DFT results

[r2SCAN+rVV10] Cd3MgSr3 (#12): elongation of the Wulff shape = 1.01, equilibrium crystal shape (ECS) flatness = 1.112, surface area fraction of the dominant form on the equilibrium crystal shape = 19 %, weighted surface energy of the Wulff shape = 0.63 J/m2, E_f of a 5 nm nanoparticle = -0.101 eV atom⁻¹, equilibrium morphology sphericity = 0.95
[DFT (r2SCAN)] W7Ta (#123), S_i: binding energy (BE) of one additional S atom = -4.64 eV, lattice volume expansion due to a single sulfur interstitial = 20.7 Å3, change in total magnetization of the cell upon insertion of one S atom = 0.00 μ_B
[hybrid DFT (HSE06)] AgSc3N (#15): theoretical energy gap = 0.0 eV
[r2SCAN+rVV10] ordered BeTe0.5Se0.5 (#122): density = 4.75 g cm⁻³, energy above the lowest-energy combination of other phases = 27 meV per atom, cohesive energy = 3.92 eV atom⁻¹